## aminated m-HfO₂(001) bearing 3.8 μ-NH₂ and 3.8 μ-OH per nm², recoil ejection of Hf(NH2) from the surface, 14.65 eV recoil along the outward surface normal applied to Hf(NH₂) as a unit, bridging ligands included, 5 Hf-O and 1 N-Hf surface bonds, Hf 2.15 Å beneath the topmost atom, 1.06 nm² supercell, T = 0 K, single MD trajectory, fragment taken as the kicked atoms with any ligands carried along, less any that detached
r²SCAN molecular dynamics results
remark: may be off, as the trajectory didn't conserve energy well
restoring force on the departing fragment at 176.8 fs: -1.22 eV/Å
restoring force on the departing fragment at 222.08 fs: -0.05 eV/Å
restoring force on the departing fragment at 273.07 fs: 1.10 eV/Å
restoring force on the departing fragment at 337.57 fs: 0.00 eV/Å
restoring force on the departing fragment at 406.41 fs: -0.86 eV/Å

## reaction Ru(cymene)(chd)* + O* → Ru(cyclo[C(C(CH3)2)CHCHC(CH3)CHCH])(chd)* + OH* on Ru(0001) precovered with 7.5 O per nm², 1.59 nm² cell, chd: 1,3-cyclohexadiene, cymene: p-cymene
optB88-vdW//rev-vdW-DF2 results
remark: the same calculation in rev-vdW-DF2 missed its lab check on clean surfaces' barriers; it binds differently on the clean surface; the clean surface's cell may differ in width
transition-state destabilization relative to the clean surface, both energies referenced to the gas (positive = less stable): 0.36 eV

## α-cristobalite SiO₂(101) slab with single (Q3) silanols at a coverage of 4.9 nm⁻², surface O atom (bonded to Si, and to Hf of the adsorbate; 0.3 Å below the adsorbate-free surface's top heavy atom) beside the adsorbed product of the step O-Hf(NEt2)3* + H2S → O-Hf(NEt2)2(SH)* + HNEt2 (earlier: Hf(NEt2)4 binds at O-H and loses NEt2 as HNEt2), adsorbate coverage of 0.61 per nm²
r²SCAN ΔSCF on r²SCAN+rVV10 geometries results
remark: its lab check passed, but had no case like this; the product may have lower forms
O 1s BE (vs. E_vac of the adsorbate-free surface, one-point calibration to experiment): 536.37 eV
O 1s core-level shift with respect to the substrate line: -1.60 eV
O 1s core-level shift excluding final-state screening, relative to the same line of the substrate: -0.89 eV
ΔBE_final(O 1s) vs. substrate peak: -0.71 eV

## monoclinic zirconium dioxide, chlorine-fluorine pair (Cl_O–F_O), charge -1, spin 1/2, on the O site with 3 Zr at a mean 2.09 Å and the O site with 3 Zr at a mean 2.09 Å, about C1 symmetry, nucleus: Zr with 5 O at 2.11 to 2.27 Å, 1 F at 2.35 Å and 1 Cl at 2.41 Å, 4.52 Å from the atom with the most spin
PBEsol on HSE06 geometries results
remark: this charge is never the stable one
atomic spin population (Voronoi partitioning): 0.005 electrons

## HI* on N(CH₃)₂-precovered Mo(110), 4.5 N(CH₃)₂ nm⁻², surface cell area 1.12 nm²
rev-vdW-DF2 results
remark: the layer rearranges into a higher form than its reference, and a lower one may exist
shortest I–Mo bond length between adsorbate and surface: 2.77 Å
d(I–H) in the adsorbate: 1.77 Å

## (11-20) surface of α (corundum, R-3c) Ga2O3, μ_H2O − E_H2O(gas) = -1.0 eV at 0 K, lowest-energy termination among those considered
r²SCAN+rVV10 results
remark: this method missed its lab check
specific surface energy: 1.15 J/m2

## clean Ge(100)-p(2×2) surface with asymmetric dimers, N atom (in C6H18HfN3; bonded to 2 C, and to Ge of the surface) of the adsorbed product of the step Hf(NMe2)3* → Hf(NMe2)2* + NMe2* (earlier: Hf(NMe2)4 dissociates at its bond to NMe2), adsorbate coverage of 0.78 per nm²
HSE06 ΔSCF on r²SCAN+rVV10 geometries results
remark: not checked against measurements; the product may have lower forms
N 1s binding energy shift relative to N bonded to 2 C and one Hf in gas-phase TDMAH: 0.07 eV

## amorphous In-Ga-O with In:Ga = 1:5, O atom (bonded to 3 Ga; 3.64 Å from the defect) at interstitial H (charge -1; as a hydroxyl; nearest metals Ga at 2.5 Å, Ga at 2.5 Å, Ga at 2.6 Å, Ga at 2.6 Å and Ga at 3.0 Å)
HSE06 on r²SCAN geometries results
remark: such values missed their lab check; a learned potential made the glass; metals trap two of the electrons, and in HSE06 such forms are almost never as stable as charge +1
¹⁷O quadrupole coupling constant (C_Q): 5.33 MHz

## bare TiN(100), surface Ti atom (bonded to 5 N, and to O of the adsorbate; 0.2 Å above the adsorbate-free surface's top heavy atom) beside intact adsorbed HCHO, coverage 0.86 per nm²
PBEsol ΔSCF on r²SCAN+rVV10 geometries results
remark: its lab check passed, but had no case like this; its calibration, in a metal, may not carry over
Ti 2p3/2 BE (vs. EF, one-point calibration to experiment): 455.37 eV

## non-crystalline Si₃N₄ with surface concentrations [NH₂] = 4.3 nm⁻² and [NH] = 4.3 nm⁻², etch step (*N)2(*NH)SiF + HF(g) + HF(g) → (*N)2SiF2 + *NH2 + HF(g) (HF breaking the Si-N back bond (to *NH), with a second HF as the proton's relay), Si site with initial bond lengths Si-F 1.61 Å and Si-N 1.70, 1.78, 1.82 Å, breaking the 1.70 Å bond, 1.16 nm² cell
r²SCAN+rVV10 results
remark: its edge-sharing tetrahedra may be unusually reactive; one patch of a glass that a learned potential made; one site of one small amorphous model; the path runs on past a lower adduct; the surface is metastable, as it has a lower form
highest occupied energy level of the slab relative to vacuum after the reaction step and removal of any gaseous product: -4.87 eV
lowest unoccupied eigenvalue of the reacted slab, referenced to the vacuum level, with no gas-phase products present: -1.18 eV
outward surface dipole change per cell from before to after the step, with any gas-phase product removed: -0.16 e Å

## bixbyite indium(III) oxide in Ia3̄, technetium substitutional on indium (Tc_In), charge +1, spin 3/2, on the In site with 6 O at a mean 2.18 Å, about S6 symmetry, nucleus: In with 6 O at 2.12 to 2.27 Å, 3.35 Å from the atom with the most spin, mean of 6 alike
DD-PBE0 on HSE06 geometries results
e²Qq/h of ¹¹⁵In: 145 MHz
atomic spin population (Voronoi partitioning): 0.010 electrons

## reaction RhCp(CO)* → Rh(Cp)* + CO* on Rh(111)
harmonic transition-state theory on r²SCAN+rVV10//rev-vdW-DF2 results
remark: the same calculation in rev-vdW-DF2 missed its lab check on barriers; an adsorbate's ring lies on the surface, and has nearly left its metal; the slab's lower magnetic state isn't used
log10(k1/s⁻¹), forward step, T = 200 °C: 9.5
log10(k1/s⁻¹), forward step, T = 300 °C: 10.3
log10(k1/s⁻¹), forward step, T = 400 °C: 10.8

## silicon carbodiimide nitride in Aea2, interstitial argon (Arᵢ)
r²SCAN with HSE06 band edges results
remark: the carriers may be the host's own; a lower state may be missing; a charge may not be stable; the host's gap may be too narrow
trap level Et − Ev (0/−2): 4.69 eV
trap depth Ec − Et (0/−2): 1.08 eV

## theta-Al2O3 in C2/m, Co migration by the interstitial mechanism, path: the lowest for long-range travel along one line, charge 0
HSE06 results
remark: a rival form or path lies close; the supercell may bias an open shell's anisotropy; not checked against measurements
lowest principal value of the elastic dipole difference, saddle point minus orientation-averaged ground state (positive = expansive): -3.1 eV
middle eigenvalue of ΔP = P_saddle − ⟨P_ground state⟩, with ⟨ ⟩ the average over orientations (positive for lattice expansion): -1.5 eV
maximum eigenvalue of the elastic dipole difference P_saddle − ⟨Pgs⟩, with ⟨ ⟩ the average over orientations (positive = expansive): 5.9 eV

## 4H-SiC in P63mc, F on C's site next to Ti on Si's site, 4H polytype, charge -1, on the C site with 4 Si at 1.89 Å and the Si site with 4 C at 1.89 to 1.90 Å, atom: Ti with 3 C at 2.00 to 2.13 Å and 1 F at 2.04 Å, part of the defect
r²SCAN ΔSCF results
remark: such values missed their lab check, which had only other elements; less sure, as charge may have moved towards the hole
Ti 2p core-level binding energy shift relative to substitutional Ti on the Si site in charge state 0: -1.10 eV
final-state component of the Ti 2p CLS (vs. Ti_Si with q = 0): -0.49 eV